Calculated properties

crystal  symmetry  case  theory  ΔEf [eV atom⁻¹]  measured
orthorhombic YAgHg  Pmmm  -  r²SCAN+rVV10  -0.42  -
rhombohedral ScAlCO  R-3m  -  r2SCAN  -1.92  -
SrThO2Te  Cmcm  -  HSE06  -3.05  -
hexagonal TcIr3  P6_3/mmc  -  r2SCAN  -0.17  -
Li2CuAl2  I41/amd  -  PBEsol  -0.07  -
trigonal Cu2Bi2Te  P-3m1  -  r2SCAN  0.00  -
tetragonal RbLiSe  P4/nmm  -  r²SCAN+rVV10  -1.39  -
rhombohedral PbHgF4  R-3m  -  r2SCAN  -2.08  -
tetragonal PbThSe  I4/mmm  -  r2SCAN  -1.27  -
PdPt2In2Sn  Cmmm  -  r²SCAN+rVV10  -0.48  -
tetragonal KCu2S4  P-4m2  -  r2SCAN  -0.33  -
monoclinic bismuth telluride  C2/m  -  r²SCAN+rVV10  -0.24  Bi2Te3 (R-3m): formation enthalpy -77.4 kJ/mol (298 K)
tetragonal Li2HgSiTe4  I-42m  -  r2SCAN  -0.54  -
RaBaSb  I4/mmm  -  r²SCAN+rVV10  -0.99  -
trigonal Nb4TcSb  P3m1  -  PBEsol  -0.14  -
orthorhombic WS4  Pmmm  -  r²SCAN+rVV10  -0.01  -
LiMgCuBe3  R3m  -  r2SCAN  -0.01  -
tetragonal titanium(III) oxyfluoride  P4/mmm  -  r²SCAN+rVV10  -3.43  -
tetragonal ThAu2Si2  I4/mmm  -  r2SCAN  -0.57  -
triclinic lithium tetrachloroiodate  P-1  -  r²SCAN+D4  -0.88  -
trigonal YBe4Al4P8  P-3m1  -  r2SCAN  -0.65  -
monoclinic vanadium dioxyfluoride  Cc  -  PBEsol  -2.47  -
orthorhombic GeAsSe  Pnna  -  r²SCAN+rVV10  -0.20  -
SnBr2Cl4  P1  no spin  r²SCAN+rVV10  -0.81  -